Computed values

VASP (PBE-TS) gives CFI (SiO₂) at 4 bar and 370 K (N₂ containing 10% SF₆, depressurized to 0.02 bar) a fraction desorbed of 20.7 %.